First-principles data

CaBa2B6O12 (R-3); r2SCAN (remark: without LO-TO splitting); highest-frequency Γ mode without LO–TO splitting: 1538 cm-1
Ir3La2Ca3O14 (C2/m); r2SCAN (remark: has imaginary modes; without LO-TO splitting); highest-frequency Γ mode without LO–TO splitting: 723 cm-1